{"compound": "Ta1 W3", "space_group": "Pm-3m", "system": "lattice fixed to that of TaCo3", "method": "PBEsol", "remark": "without LO-TO splitting", "maximum zone-center phonon frequency (no LO-TO splitting) [cm-1]": 348}